Computed values

Q: What does HSE06 ΔSCF on r2SCAN+rVV10 geometries give for a surface Zn atom (bonded to 3 S, and to O of the adsorbate; 0.3 Å below the adsorbate-free surface's top heavy atom) beside intact adsorbed acetic acid on bare zinc-blende ZnS(110) (adsorbate coverage of 0.82 per nm²) (remark: its lab check passed, but had no case like this)?
A: The Zn 2p3/2 relative binding energy (substrate line set to zero) is -0.21 eV.

Task: estimate the PBEsol ΔSCF on r2SCAN+rVV10 geometries result for a surface Zn atom (bonded to O and 2 F, and to Cl of the adsorbate; 1.3 Å below the adsorbate-free surface's top heavy atom) beside reacted SiCl4 (split into Cl3Si (on O) and Cl (on Zn)) on fluorinated w-ZnO(10-10), 11.9 F nm⁻² (adsorbate coverage of 0.75 per nm²) (remark: its lab check passed, but had no case like this; the surface is metastable, as it has a lower form; other products may be lower).
Answer: Zn 2p3/2 relative binding energy (substrate line set to zero) 0.67 eV